Simulation summary

harmonic transition-state theory on rev-vdW-DF2 run on elementary step AlH(CH3)2* → Al(CH3)2* + H* on CoAl(110) (Al/Co termination, CH2CHCH2 precoverage 3.3 nm⁻²), simulation cell of 0.91 nm² in the surface plane (remark: this method missed its lab check on clean surfaces' barriers) finished: 200 °C forward rate constant, log10(k/s⁻¹) = 11.3, 300 °C forward rate constant, log10(k/s⁻¹) = 11.6, 400 °C forward rate constant, log10(k/s⁻¹) = 11.9, log10 of the backward rate constant in site⁻¹ s⁻¹ at 300 °C and unit coverages = 9.0, common logarithm of the reaction probability per surface collision from the gas phase at 300 °C, layer blocking not included = 0.0
collision-limit rate theory on PW6B95-D3(BJ)//ωB97X-D3(BJ) run on the gas-phase ligand exchange TaH3I2 + AlH3 → TaH4I + AlH2I (remark: not checked against measurements; no saddle was found, and the real rate may be far lower; one step's saddle wasn't found in DFT; the pair may be trapped as a complex) finished: upper bound on log10(k∞/cm³ molecule⁻¹ s⁻¹) at 100 °C = -15.0, upper bound on log10(k∞/cm³ molecule⁻¹ s⁻¹) at 200 °C = -13.6, upper bound on log10(k∞/cm³ molecule⁻¹ s⁻¹) at 300 °C = -12.7, upper bound on log10(k∞/cm³ molecule⁻¹ s⁻¹) at 400 °C = -12.0
hybrid DFT (HSE06) run on monoclinic HfO2, W_Hf–V_Hf center, q = -1, S = 1/2, approximately C1 symmetry (remark: this charge is never the stable one) finished: sum of Hf atomic spin populations = -0.02 electrons, sum of O atomic spin populations = 1.02 electrons, sum of W atomic spin populations = 0.00 electrons
TASK on r2SCAN geometries run on Si3Ge (P-4m2) with Tl on 1.04% of the Si sites (3.8×10²⁰ cm⁻³), ordered alloy, periodic array of neutral dopants, site beside 2 Si and 2 Ge, at the undoped r2SCAN lattice, site symmetry mm2, no spin-orbit coupling (remark: not checked against measurements; another form is close in energy, and other methods may prefer it) finished: EV − EF (undoped host with the same number of holes in jellium) = 0.209 eV
RPBE//r2SCAN+rVV10 run on pristine hexagonal-phase La2O3(0001) slab after HBr adsorption at 11.6 per nm², reaction HBr(g) → HBr(surface, split or whole), lateral cell area of 1.20 nm² (remark: not checked against measurements; a rebuilt layer, which a real surface needn't reach) finished: average reaction energy from zero to this coverage = -1.53 eV, coverage-averaged reaction energy, 7.5 nm⁻² → this coverage = -1.43 eV
rev-vdW-DF2 run on reaction MoCp(CO)2(NO)* → MoCp(CO)(NO)* + CO* on Mo(110) precovered with 9.1 CO per nm², simulation cell of 1.75 nm² in the surface plane (remark: this method missed its lab check on clean surfaces' barriers; the barrier may be too high, as the path starts above the reactants' lowest state) finished: ΔETS relative to the clean surface (gas-phase reference for both) = 2.04 eV
RPBE on r2SCAN+rVV10 geometries run on one Zr atom on a free-standing octahedral (1T) PtS2 monolayer missing one S atom from its upper face (remark: not checked against measurements; a trap on the path costs more to leave; from below, a trap on the path costs more to leave; assumes that the spin changes freely) finished: permeation barrier through the sheet from the upper side, relative to the adsorption site where the atom lands = 2.37 eV, through-sheet diffusion barrier from below, starting at the landing site = 0.19 eV
HSE06 on r2SCAN geometries run on a-Ga-Zn-O (cation ratio Ga:Zn = 1:5), O atom (bonded to 4 Zn; 3.88 Å from the defect) at interstitial H (charge +1; as a hydroxyl; nearest metals Zn at 2.5 Å, Ga at 2.5 Å, Zn at 2.5 Å, Zn at 2.6 Å and Zn at 2.7 Å) (remark: such values missed their lab check; a learned potential made the glass) finished: oxygen-17 quadrupolar coupling C_Q = -1.76 MHz